Si on In's site in zinc-blende InP (F-43m) (in its lowest form at each charge) was studied in hybrid DFT (HSE06), where its change in defect formation energy at -1.5% volumetric strain under hydrostatic deformation, charge state +1, Fermi level at the VBM equals -104 meV, its change in defect formation energy at +1.5% volumetric strain under hydrostatic deformation, charge state +1, Fermi level at the VBM equals 100 meV, its strain-induced shift in formation energy under -2% in-plane biaxial strain on (001), q = +1, EF = E_VBM equals -54 meV, its strain-induced shift in formation energy under +2% in-plane biaxial strain on (001), q = +1, EF = E_VBM equals 252 meV, its ΔE^f (q = +1, EF = Ev, σ ∥ [110], ε = -1%) equals 20 meV and its ΔE^f (q = +1, EF = Ev, σ ∥ [110], ε = +1%) equals 63 meV. Within DFT (r2SCAN), an O atom (bonded to 2 In, 1 Ga and 1 Zn; 2.47 Å from the defect) at interstitial H (charge -1; as H on metal; nearest metals Ga at 1.8 Å, In at 2.0 Å, Ga at 2.9 Å, In at 2.9 Å and In at 3.0 Å) in a-InGaZnO4 (remark: such values missed their lab check; a learned potential made the glass; usually not the lowest form at this charge) is found to have a nuclear quadrupole coupling constant C_Q of ¹⁷O of -3.33 MHz and a quadrupolar asymmetry parameter ηQ of 0.34. N–O bond cleavage in adsorbed NO on Mo(110), leaving N* and O* was studied in r2SCAN+rVV10//rev-vdW-DF2 (remark: the same calculation in rev-vdW-DF2 missed its lab check; no saddle was found on the path), where its forward barrier on the proposed reaction coordinate, measured from the adsorbed reactant equals 0.00 eV. atomic silicon adsorbed as a layer on Ni/Si-terminated NiSi(111) (lateral cell area: 1.16 nm²) was studied in rev-vdW-DF2, where its work function Φ at 0.9 nm⁻² equals 4.92 eV, its average Bader charge per adsorbate at a coverage of 0.9 nm⁻² equals 0.04 e, its work function Φ at 2.6 nm⁻² equals 4.85 eV, its average Bader charge per adsorbate at a coverage of 2.6 nm⁻² equals 0.06 e, its work function Φ at 13.0 nm⁻² equals 4.43 eV and its average Bader charge per adsorbate at a coverage of 13.0 nm⁻² equals 0.07 e.